We ran strained cells' stresses (r2SCAN+rVV10) on TlCuZrSe3 in Cmcm (temperature: 600, bands: hse06, carriers: electrons, doping: 19) and found that its longitudinal elastic constant cl (input to AMSET) is 80 GPa.

We ran strained cells' stresses (r2SCAN+U) on Hg3WO4 in C2/c (temperature: 600, bands: hse06, carriers: holes, doping: 19) and found that its longitudinal elastic constant cl (input to AMSET) is 58 GPa.

We ran strained cells' stresses (r2SCAN+rVV10) on ordered CdSe1.5S0.5 in Pc and found that its longitudinal elastic constant cl (input to AMSET) is 94 GPa.

We ran strained cells' stresses (r2SCAN+rVV10) on Sn13Te10S3 in R3 (temperature: 300, bands: hse06, carriers: holes, doping: 19) and found that its longitudinal elastic constant cl (input to AMSET) is 60 GPa.